DFT results

Within r2SCAN meta-GGA, an O atom (bonded to 2 In and 2 Zn; 3.97 Å from the defect) at an O vacancy (charge 0; the missing O was bonded to 1 Ga and 2 Zn; nearest metals Ga at 1.6 Å, Zn at 1.6 Å, Zn at 2.8 Å, Zn at 3.0 Å and Zn at 3.3 Å) in amorphous In-Ga-Zn oxide (In:Ga:Zn = 2:1:1) (remark: such values missed their lab check; a learned potential made the glass) is found to have an electric quadrupole coupling constant C_Q of the O-17 nucleus of 1.72 MHz and an asymmetry parameter η of the electric field gradient tensor of 0.31. β-Si₃N₄(0001) with 6.0 NH₂ and 6.0 NH per nm², after replacing 6.0 NH₂ per nm² by Br (1.50 nm² cell) was studied in RPBE//r²SCAN+rVV10, where its change in vacuum level on surface modification, aligned to the potential in the slab interior equals 2.15 eV. Within HSE06 hybrid DFT, V_Si in zircon (ZrSiO₄) (in its lowest form at each charge) (remark: not checked against measurements) is found to have a minimum principal component of the elastic dipole tensor, charge state -4, Fermi level at the valence band maximum (positive for expansion) of 19.0 eV, a P_2 (principal elastic dipole components ordered P_1 ≤ P_2 ≤ P_3, positive = expansive), q = -4, E_F = E_VBM of 19.0 eV and a maximum eigenvalue of the elastic dipole tensor P_ij for q = -4 and E_F = E_VBM (positive = expansive) of 31.2 eV. Within r²SCAN-D4//ωB97X-D3(BJ), the reaction CoOCl(g) + e⁻ → CoO⁺(g) + Cl(g) + 2e⁻ (remark: not checked against measurements) is found to have a thermochemical threshold E_th(0 K) of 12.90 eV. Within HSE06 on r²SCAN geometries, an In atom (neighbours O at 2.13, 2.15, 2.17, 2.18, 2.19 and 2.22 Å; nearest metal Zn at 2.86 Å; 4.42 Å from the defect) at interstitial H (charge 0; as H on metal; nearest metals Zn at 1.8 Å, In at 2.0 Å, Zn at 2.8 Å, Zn at 2.9 Å and Zn at 3.0 Å) in amorphous In-Zn oxide (In:Zn = 1:5) (remark: a learned potential made the glass; the structure isn't a minimum in HSE06; this method's Ga and In couplings were 30 to 70% too small in two measured radicals; the isotropic part lacks core polarization; this form is never the stable one in HSE06) is found to have an isotropic hyperfine parameter a for In-115 of -17.7 MHz, a ¹¹⁵In A-tensor principal value (smallest by absolute value) of -14.8 MHz, a middle eigenvalue of the In-115 hyperfine matrix (ordered by magnitude) of -19.1 MHz and a ¹¹⁵In hyperfine coupling tensor principal component (largest in magnitude) of -19.3 MHz. The (4 3 -1) free surface of cubic elemental tantalum (Ta) (Im-3m, cubic) (unreconstructed, vicinal to (110)) was studied in LDA on rescaled PBEsol geometries (remark: not checked against measurements), where its work function φ equals 4.55 eV. N₂O adsorbed on the hydrogen-terminated Si₀.₅Ge₀.₅(100) surface with a (2×1) dimer reconstruction and a single H on each dimer atom (coverage 0.82 per nm², reacted: split into N2 (unbound) and O (on Si), 1 N-O bond opened) was studied in ωB97M-V//r²SCAN+rVV10 (remark: not checked against measurements; one random arrangement of the alloy; other products may be lower), where its reactive adsorption energy relative to the gas-phase molecule (negative = exothermic) equals -4.81 eV. Within HSE06 hybrid DFT, Nbᵢ in elemental silicon (Si) (charge +1, spin 1, about C3v symmetry, nucleus: Si with 4 Si at 2.35 to 2.36 Å, 4.52 Å from the atom with the most spin, mean of 3 alike) (remark: sensitive to the k-mesh) is found to have a local spin population from Voronoi analysis of 0.003 electrons, an integrated s spin density inside the atomic PAW sphere of -0.001 electrons, a l = 1 component of the spin population in the atom's PAW sphere of -0.004 electrons and a d-projected spin magnetization within the atom's PAW sphere of 0.002 electrons. A Ga atom (bonded to 3 C) of gaseous triisopropylgallium (Ga(iPr)3) (isolated molecule) was studied in PBEsol ΔSCF on r²SCAN+rVV10 geometries (remark: its lab check passed, but lacked some of these elements), where its Ga 2p3/2 core-level shift (CLS) from gallium coordinated to 3 C in an isolated GaMe3 molecule equals -0.64 eV. gaseous MgEt(OH) (name: ethyl(hydroxo)magnesium) was studied in binary-encounter-Bethe (BEB) theory on Hartree-Fock orbitals with an ωB97M-V threshold (remark: not checked against measurements), where its total electron ionization cross section at 10 eV equals 0.184 Å², its total electron ionization cross section at 12 eV equals 0.578 Å², its total electron ionization cross section at 15 eV equals 1.75 Å², its total electron ionization cross section at 20 eV equals 4.12 Å², its total electron ionization cross section at 30 eV equals 7.35 Å² and its total electron ionization cross section at 50 eV equals 9.88 Å². the reaction of adsorbed Mo(OH) with adsorbed H to give adsorbed Mo and adsorbed H₂O on the (111) surface of molybdenum was studied in harmonic transition-state theory on optB88-vdW//rev-vdW-DF2 (remark: the same calculation in rev-vdW-DF2 missed its lab check on barriers; the saddle is only one stage's, and another may be higher; DFT didn't follow the whole path), where its log10 of the forward rate constant in site⁻¹ s⁻¹ at 200 °C and unit coverages equals -6.4, its log10 of the forward rate constant in site⁻¹ s⁻¹ at 300 °C and unit coverages equals -3.0, its log10 of the forward rate constant in site⁻¹ s⁻¹ at 400 °C and unit coverages equals -0.5 and its log10 of the site-normalized backward rate constant in s⁻¹ at unit coverages, 300 °C equals 9.6. Within scalar-relativistic ωB97M-V, an isolated neutral Sb–I atom pair (lowest electronic state found, head-on collision, by centre-of-mass energy) (remark: not checked against measurements) is found to have a distance of closest approach at 1000 eV of 0.744 Å and a distance of closest approach at 3000 eV of 0.534 Å. Within r2SCAN meta-GGA, Ce-doped t-ZrO₂ (P42/nmc) at 6.25% of cation sites, with dopants filling successive neighbouring cation planes perpendicular to the polar-phase b axis (stress-free, Zr30Ce2O64 cell) (remark: not checked against measurements) is found to have an orientationally averaged ε_∞ of 5.20. Within HSE06 hybrid DFT, Si on Zr's site in HfZrO4 (P21) (an ordered alloy) (remark: this charge state isn't settled) is found to have a nearest-neighbour Si–O distance, charge state -2 of 1.75 Å and an off-center distance of the Si dopant, charge state -2 of 0.50 Å. Within B2GP-PLYP-D3(BJ)//ωB97X-D3(BJ), the gas-phase dissociative electron attachment e⁻ + GeHMe3 → GeMe3 + H⁻ (remark: not checked against measurements) is found to have a thermochemical threshold E_th(0 K) of 3.06 eV. Within DFT (PBEsol), Σ3 [1-10] tilt ATGB in fcc Rh with (771) and (113) terminating planes (remark: not checked against measurements) is found to have a work of separation of 4.92 J m-2. Within r2SCAN meta-GGA, polar orthorhombic ZrO₂ (space group Pca2_1) with 6.25% of the cations replaced by Gd and 6.25% by Ta (stress-free, one quasi-random Zr28Gd2Ta2O64 cell, single domain, axis 1 the long one and 3 along the polarization as counted from fluorite) (remark: not checked against measurements) is found to have an elastic stiffness C11 of 335 GPa, an elastic stiffness C22 of 378 GPa, an elastic stiffness C33 of 368 GPa, an elastic stiffness C23 of 124 GPa, an elastic stiffness C13 of 99 GPa and an elastic stiffness C12 of 130 GPa. An In atom (bonded to 5 O; 3.87 Å from the defect) at interstitial H (charge +1; as a hydroxyl; nearest metals Zn at 2.3 Å, In at 2.7 Å, In at 2.7 Å, In at 2.8 Å and Zn at 3.0 Å) in amorphous InGaZnO4 (cooled at 3 K/ps) was studied in r2SCAN meta-GGA (remark: such values missed their lab check, which had only other elements; a learned potential made the glass), where its indium-115 quadrupolar coupling C_Q equals -321 MHz and its asymmetry parameter η of the electric field gradient tensor equals 0.27. Within r²SCAN+rVV10//rev-vdW-DF2, the reaction H2O* + O* → 2 OH* on Si-terminated hexagonal MoSi2(10-11) (remark: not checked against measurements) is found to have a reaction energy relative to isolated adsorbed species, without coadsorbate interactions of -1.06 eV. The reaction O(surface) + Cl2(g) → 2 Cl(surface) + 1/2 O2(g) on SiO₂(0001) α-quartz slab, initially clean with siloxane termination, following replacement of oxygen by chlorine (0.7 O nm⁻², 2 Cl for each) (1.44 nm² cell) was studied in HSE06//r²SCAN+rVV10 (remark: not checked against measurements), where its cumulative average reaction energy up to this coverage, starting from zero equals 1.17 eV. tetragonal (P42/nmc) HfO2 with Al on 12.5% of the cation sites and compensating vacancies on 3.12% of the O sites, with the dopants clustered on neighbouring sites (stress-free, Hf28Al4O62 cell) was studied in HSE06 hybrid DFT (remark: the same calculation in r2SCAN+rVV10 missed its lab check; the tetragonal cell is distorted, and is tetragonal only on average), where its average clamped static dielectric constant equals 24.4, its lowest eigenvalue of the clamped static dielectric tensor equals 17.2, its intermediate principal low-frequency dielectric constant at constant strain, ionic plus electronic equals 24.6 and its largest eigenvalue of the static dielectric tensor at fixed strain equals 31.4. Within rev-vdW-DF2//r²SCAN+rVV10, a neutral Al atom on Si's site in Cl/Si(110) (1.25 nm² cell) (remark: r2SCAN+rVV10 missed its lab check; includes the strain of a crowded layer) is found to have a segregation energy from the sixth atomic layer to the top atomic layer, negative if favourable of -0.55 eV, a total-energy difference E_2nd layer − E_6th layer of -0.02 eV, a 6th-to-3rd-layer segregation energy, negative when segregation is favoured of -0.08 eV, a layer-6-to-layer-4 segregation energy, negative values favour segregation of -0.07 eV and a segregation energy from the sixth atomic layer to the top atomic layer, with that site's Cl gone to the gas as ½ Cl2 (negative if favourable) of 1.03 eV. a 5-atom Pt cluster on bare ZrN(100) (lowest heaped or upright form) was studied in r²SCAN+rVV10, where its d_min(Pt-Pt) in the cluster equals 2.61 Å, its distance to the nearest surface N atom equals 2.09 Å, its total Bader charge of the cluster equals -2.74 e, its cluster net spin magnetic moment from Hirshfeld analysis equals 0.6 μB and its cluster–substrate binding energy excluding the relaxation of the detached cluster (positive = bound) equals 14.42 eV. In migration by the interstitial mechanism in Cu2O (Pn-3m) (path: the lowest for long-range travel, charge +1) was studied in r2SCAN meta-GGA (remark: a rival form or path lies close; not checked against measurements), where its migration barrier at a hydrostatic volumetric strain of -1.5% equals 0.304 eV, its migration barrier at a hydrostatic volumetric strain of +1.5% equals 0.532 eV, its E_m at -2% biaxial (001) in-plane strain, most favourable orientation equals 0.286 eV, its E_m at +2% biaxial (001) in-plane strain, most favourable orientation equals 0.323 eV, its diffusion barrier for the most favourable orientation under uniaxial [110] loading, strain -1% equals 0.402 eV and its diffusion barrier for the most favourable orientation under uniaxial [110] loading, strain +1% equals 0.380 eV. Within LAK on r²SCAN geometries, an O atom (bonded to 4 In; 3.41 Å from the defect) at an O vacancy (charge +2; the missing O was bonded to 4 In; nearest metals In at 2.3 Å, In at 2.3 Å, In at 2.5 Å, In at 2.6 Å and Ga at 3.7 Å) in amorphous phase of In-Ga-Zn-O with 4:1:1 cation stoichiometry (remark: such values missed their lab check; a learned potential made the glass) is found to have an electric quadrupole coupling constant C_Q of the O-17 nucleus of -2.35 MHz. Within optB88-vdW//r²SCAN+rVV10, the reaction Hf(NO3)4 → Hf(NO3)3* + NO3* on amorphous HfO2 with 6.7 OH per nm² (1.19 nm² cell) (remark: not checked against measurements; one patch of a glass that a learned potential made) is found to have a reaction energy before product desorption, relative to the separated reactants of -2.62 eV. Substitutional Y solute on the Ru site at a coherent (111) twin boundary in cubic elemental ruthenium (Ru) (Fm-3m, cubic) was studied in r2SCAN meta-GGA (remark: not checked against measurements; the reference site may not be converged), where its E_seg at the site nearest the fault plane, negative for binding equals 0.554 eV and its minimum segregation energy among sites near the fault, negative if attractive equals -0.135 eV. Within transition-state theory on HSE06-D3(BJ)//r²SCAN+rVV10, MoOCl4 adsorbed on a full inhibitor layer of bis(dimethylamino)dimethylsilane (bound by SiMe2(NMe2)2 + H* → SiC4H12N* + C2H7N; 1.8 per nm²), less one molecule per cell, on amorphous Al₂O₃ with 7.2 OH per 100 Å² of surface (1.11 nm² cell, gas at 10 Pa) (remark: not checked against measurements; one patch of a glass that a learned potential made; the slab has a lower form; with estimated vibrations) is found to have a base-10 logarithm of the equilibrium fractional coverage of the intact adsorbate at 400 °C, without reactions of -3.9. CH₂CHC(O)CHCHCHCH on the (111) surface of nickel was studied in optB88-vdW//rev-vdW-DF2 (remark: the same calculation in rev-vdW-DF2 missed its lab check; close to its periodic image, so may depend on the cell's size), where its formation energy w.r.t. CH₄(g) + H₂O(g) + H₂(g) equals 6.60 eV. Within scalar-relativistic PBE0, an isolated pair of neutral Se and Au atoms (lowest electronic state found, classical scattering by the repulsive part of the potential, by centre-of-mass energy) (remark: not checked against measurements) is found to have a σ_m at 100 eV of 4.84 Å², a σ_m at 300 eV of 3.21 Å², a σ_m at 1000 eV of 1.83 Å² and a σ_m at 3000 eV of 1.01 Å². Within HSE06+rVV10 on r²SCAN+rVV10 geometries, single Fe atom on freestanding h-BN monolayer with a 21.8° tilt grain boundary of pentagon-heptagon (5-7) pairs containing N-N bonds (remark: not checked against measurements) is found to have a through-sheet diffusion barrier from the deepest site of 1.73 eV. Within r²SCAN+rVV10, a single Ru adatom on Cu(100) under 1.5% of biaxial compression is found to have a shortest adatom–Cu bond length at the global-minimum site of 2.44 Å, a vertical adatom height in the most favourable adsorption site, referenced to the clean surface's outermost atom of 1.67 Å, a Bader partial charge at the energetically preferred site of -0.02 e and an adatom local spin magnetic moment, magnitude, by Hirshfeld analysis at the energetically most favourable site of 2.25 μB.